{"formula": "CdZnS2", "sg": "P-4m2", "xc": "DFT (r2SCAN)", "remark": "doubtful: it includes the strain energy of another functional's geometry", "E_mix (ref. CdS and ZnS, both F-43m) [meV per atom]": 18.32}